Calculated properties

1. Ag2HgSiSTe3 (space group Cm): hybrid DFT (HSE06) conduction-band effective mass 0.15 m_e
2. Ge₃SeTe₂ (space group Pmmn, No. 59): DFT (PBEsol) volume 25 Å³/atom
3. ordered BaMo₀.₅W₀.₅O₃ (space group Fm-3m, No. 225): WC DOS within ~0.2 eV of EF 0.329 states/eV per atom, spin polarization P close to the Fermi level 10.51 %, largest single-site spin moment (m_max) 0.860 μB
4. Fe₅Co₆In (space group Immm, No. 71), under biaxial strain of -1.6% in the (001) plane: HISS computed VBM–CBM gap 0.0 eV
5. Tl₅Sn₃ (space group P4/mmm, No. 123): DFT-LDA DOS within ~0.2 eV of EF 0.477 states/eV per atom
6. ZnInPTe (space group R3m, No. 160): DFT (PBEsol) volume 26 Å³/atom
7. V4CrS4 (space group I4/m): DFT (r2SCAN) DOS within ~0.2 eV of EF 0.581 states/eV per atom
8. cooperite (platinum(II) sulfide), under biaxial strain of +0.75% in the (001) plane: WC lowest zone-center optical phonon frequency (negative if imaginary) 105.2 cm-1